We ran PBE0 on SiO2 [Pna21] (-2.25% uniaxial strain along [001]) and found that its calculated band gap is 8.19 eV. When unstrained SiO2 (amorphous, fused silica) is measured, the band gap is 8.7 eV.